crystal, case, functional, remark, result
Ga-Zn-O in the amorphous phase (Ga:Zn at. ratio 1:5), "Zn atom (bonded to 4 O at 1.90 to 2.01 Å) (the higher in coupling of 2 such), defect-free, quenched sample 2", LAK on r2SCAN geometries, such values missed their lab check; a learned potential made the glass, quadrupole coupling C_Q of ⁶⁷Zn -12.7 MHz
clean surface of InGaZnO4 in the amorphous phase, "Cl atom (in Cl3Si; bonded to Si, and to Zn of the surface) of reacted SiCl4 (split into Cl3Si (on O and Zn) and Cl (on Ga)), coverage 0.86 per nm²", r2SCAN ΔSCF on r2SCAN+rVV10 geometries, "not checked against measurements; one small patch, and a learned potential made the glass; other products may be lower", core-level Cl 2p3/2 binding-energy shift (relative to Cl bonded to Si in gaseous SiCl4) -0.36 eV; initial-state part of the Cl 2p3/2 shift (relative to Cl bonded to Si in gaseous SiCl4) 1.07 eV; final-state (screening) part of the Cl 2p3/2 shift (relative to Cl bonded to Si in gaseous SiCl4) -1.43 eV
fluorinated m-HfO2(-111) with 18.3 F/nm², "reaction HfBr3* + F* + HBr(g) → HfBr4* + HF(g) at a top Hf atom (originally bonded to already come out onto the surface, 6.3 Å from its site, and has 6 F), in a rebuilt form of the surface, 1.31 nm² cell", rev-vdW-DF2//r2SCAN+rVV10, "not checked against measurements; a state may be metastable; the surface has many rebuilt forms, and lower ones may exist; the surface is metastable, as it has a lower form", reaction energy of the ligand's uptake 0.52 eV
Ag(111) with 0.9 Cl/nm² on the terrace, "etch step *AgCl + *Cl → AgCl2(g) (the Ag is an adatom, and takes Cl from the terrace), 1.15 nm² cell", rev-vdW-DF2//r2SCAN+rVV10, not checked against measurements, "reaction energy (to the adsorbed products, before desorption) 0.02 eV; reaction energy (to the adsorbed product in its lowest form found) -0.17 eV"